Calculations on the Al-terminated θ-CuAl2(110) / 8.2 O atoms per nm² / Al2-terminated θ-CuAl2(110) junction (listed from the bottom up, close-packed rows parallel) with r2SCAN + Landauer transport (remark: this method missed its lab check on sharp joins of pure metals; an idealized interface) yield a resistance-area product of 1.07 fΩ m², an average probability of electron reflection of 49.0 % and an area-normalized Landauer conductance of 0.4568 ×10¹⁵ S/m².
With LAK + Landauer transport, we obtain for the Σ17 (410)/[001] symmetrical tilt grain boundary in fcc iridium (remark: the same calculation in r2SCAN missed its lab check) a resistance-area product of 0.655 fΩ m², an average probability of electron reflection of 56.8 % and an area-normalized Landauer conductance of 0.8673 ×10¹⁵ S/m².
Calculations on hcp Ru(0001) / 3.5 F atoms nm⁻² / hcp Ru(0001) (listed from the bottom up, close-packed rows parallel) with LAK + Landauer transport (remark: the same calculation in r2SCAN missed its lab check on sharp joins of pure metals; an idealized interface) yield a resistance-area product of 0.217 fΩ m², an average probability of electron reflection of 27.1 % and an area-normalized Landauer conductance of 1.245 ×10¹⁵ S/m².
Calculations on the Ir-enriched APB on (1 0 0) with fault vector 1/2[1 1̄ 1] in CsCl-type IrAl with PBEsol + Landauer transport (remark: the same calculation in r2SCAN missed its lab check on pure metals' clean boundaries) yield a resistance-area product of 11.8 fΩ m², an average probability of electron reflection of 80.2 % and an area-normalized Landauer conductance of 0.06804 ×10¹⁵ S/m².